In5AlAs2Sb4 [Pm], neutral In vacancy (site 4 of 5), 24-atom cell; r2SCAN+D3(BJ)-ATM; calculated largest energy gap near the Fermi level: 0.384 eV; calculated energy gap between occupied and unoccupied states: 0.000 eV
Sn2ZrF8 [C2/m]; hybrid DFT (HSE06); calculated band gap: 4.95 eV
CdRh4Zn2Ge [P4/mmm]; BEEF-vdW; electronic density of states near the Fermi level (within about 0.4 eV): 0.372 states/eV per atom
Cd6Se5Te [Pmm2], neutral Cd vacancy (site 4 of 4), 24-atom cell, from the pure elements; SevenNet-0+D3(BJ) (machine-learned potential); E_form: 2.51 eV
LaInAl [Pnma]; vdW-DF-cx; electronic density of states near the Fermi level (within about 0.4 eV): 0.691 states/eV per atom
FePd4Co2Pt2 [C2/m]; hybrid DFT (HSE06); net magnetic moment μ: 1.12 μB/atom
CdHfF6, slab cut parallel to the (001) plane, ~8 Å thick, outermost F replaced by Cl; HSE12s; E_vac − E_VBM: 9.52 eV
NbSiSe [P4/nmm], free-standing 2D crystal, 1-layer; HSE06+D3(BJ) (remark: doubtful: it includes the strain energy of another functional's geometry); ΔE_f: -0.68 eV atom⁻¹
NaTlO2 [I4_1/amd]; hybrid DFT (HSE06); calculated band gap: 1.74 eV
Mg3RuPd2InGe2 [Amm2]; DFT (r2SCAN); D_calc: 7.091 g cm⁻³; average distance from each atom to its closest neighbor: 2.635 Å; a: 3.231 Å; b-axis length: 12.65 Å; unit cell dimension c: 7.410 Å; average distance from Ge to its 4 nearest neighbors: 2.590 Å
Ga2Al4N5P [P3m1]; DFT (r2SCAN); a: 3.232 Å; unit cell dimension c: 15.98 Å
(10-10) TaMoSi surface [P-62m], slab thickness = 11.9 Å; DFT (r2SCAN); average distance from each atom to its closest neighbor: 2.547 Å; vertical distance between the film's topmost and bottommost nuclei: 10.30 Å; shortest nearest-neighbor distance: 2.424 Å
RuIrCuAl [P4mm], Ag_Cu center, sublattice concentration 1/8; hybrid DFT (HSE06); substitution energy: 1.19 eV
CrBO4 [I-4]; DFT (PBEsol); lowest ω_opt(Γ) (< 0 if imaginary): 176.4 cm^-1
Y2FeCo3Si4 [P-4m2], neutral Co vacancy (site 3 of 3), 40-atom cell, from the pure elements; optB86b-vdW (remark: doubtful: it includes the strain energy of another functional's geometry); E_form: 1.88 eV
Ta2PdC [R-3m]; GAM; electronic density of states near the Fermi level (within about 0.4 eV): 0.558 states/eV per atom